Compound  Space group  System  Functional  Calculated smallest direct gap [eV]  measured
ordered Sn0.5Ge0.5O  P4mm, tetragonal  -  r2SCAN+rVV10  2.118  -
ordered Ga0.75Al0.25P  Cm, monoclinic  -  HSE06@PBE  2.328  -
ordered In0.4Ga0.6P0.4As0.6  Cm, monoclinic  +1.5% (010) biaxial strain, out-of-plane dimension fixed  HSE06@PBE  0.920  -
B1 MgO  -  biaxial ε∥ = +2.4%, (001) plane  HSE06@PBE  6.120  unstrained MgO (rock salt, Fm-3m): band gap = 7.7 eV
Hf2SSe5Zr  P3m1, trigonal  -  HSE06@PBE  2.157  -
ordered Zn0.5Cd0.5Ga2Se4  C2, monoclinic  -  r2SCAN+rVV10  1.891  -
InAl2N3  P63mc  +2.25% shear strain between [1-100] and [0001]  HSE06@PBE  2.436  -
anti-Ruddlesden-Popper Sr4P2O  I4/mmm  -  PBE+D3(BJ)  1.343  -
wurtzite ZnO  P63mc  +3% uniaxial strain along [0001], other dimensions held  GW (G₀W₀@PBE)  1.870  unstrained ZnO (P63mc): band gap = 3.37 eV (300 K)
Na3LiS4  P-3m1  +1.2% biaxial strain in the (0001) plane  MS2  2.089  -
Al2O6SrTi  R32, rhombohedral  6 GPa  PBE0  4.021  -
zinc-blende InP  F-43m  -1% uniaxial strain along [111]  GW (G₀W₀@PBE)  1.254  unstrained InP (F-43m): band gap = 1.35 eV (300 K)
InS  C2/m, monoclinic  +1% (001) biaxial strain, out-of-plane dimension fixed  r2SCAN0  2.892  unstrained InS (β, orthorhombic): smallest direct gap = 2.58 eV
Cl2Li5PS4  Amm2, orthorhombic  biaxial ε∥ = +1%, (001) plane  GW (G₀W₀@PBE)  4.783  -
wurtzite FH4N  -  -  vdW-DF-cx  6.667  -
KLuSn2O6  P4/mmm  -  GGA-PBE  2.198  -